We ran optB88-vdW//rev-vdW-DF2 on the reaction Si2Cl6* → 2 SiCl3* on Si-terminated tetragonal MoSi2(112) precovered with 3.0 (Cp) per nm² (periodic surface cell of 1.65 square nanometres) (remark: the same calculation in rev-vdW-DF2 missed its lab check on clean surfaces' barriers; the surface itself rearranges; the layer rearranges into a higher form than its reference, and a lower one may exist; the search may have missed a lower arrangement of the layer; the clean surface's value is doubtful; DFT didn't follow the whole path; the clean surface's cell may differ in width; further bonds break past the saddle) and found that its TS energy shift, covered minus clean surface, gas-referenced is 1.26 eV.

When the reaction Mo(N(CH3)2)4* + H* → Mo(N(CH3)2)3* + HN(CH3)2* on Mo(321) precovered with 10.8 H per nm² (periodic surface cell of 1.67 square nanometres) is calculated with rev-vdW-DF2 (remark: this method missed its lab check on clean surfaces' barriers; the clean surface was searched harder than the layer; only an estimate, as no saddle converged; the clean surface's cell may differ in width; the clean surface's value is doubtful), the TS energy shift, covered minus clean surface, gas-referenced is 1.88 eV.

We ran optB88-vdW//rev-vdW-DF2 on the reaction IrCp(CO)2* → Ir(cyclo[CCHCHCHCH])(CO)2* + H* on Ir(111) precovered with 5.6 NH per nm² (periodic surface cell of 1.61 square nanometres) (remark: the same calculation in rev-vdW-DF2 missed its lab check on clean surfaces' barriers; the layer has a lower arrangement that the search missed; counts from the reactant's rearranged layer; the top may be too high, as its layer is in a higher form than the reactant's; the search may have missed a lower arrangement of the layer; it binds differently on the clean surface) and found that its TS energy shift, covered minus clean surface, gas-referenced is 1.66 eV.

When the reaction (CH3)2NNH2* → N(CH3)2* + NH2* on Rh(111) precovered with 1.3 hfac per nm² (1.57 nm² cell, hfac: hexafluoroacetylacetonate) is calculated with r2SCAN+rVV10//rev-vdW-DF2 (remark: the same calculation in rev-vdW-DF2 missed its lab check on clean surfaces' barriers; the slab's lower magnetic state isn't used; the clean surface's cell may differ in width), the TS energy shift, covered minus clean surface, gas-referenced is -0.25 eV.